{"compound": "Cs₃AuGe₄", "space_group": "Pmmn, orthorhombic", "method": "HSE06 with spin–orbit coupling", "undoped Seebeck coefficient (600 K) [μV/K]": 101}
{"compound": "La2FeCo3Si4", "space_group": "P-4m2", "method": "r2SCAN with spin–orbit coupling", "orbital moments (spins along [1 −1 0], Fe) [μB]": 0.062}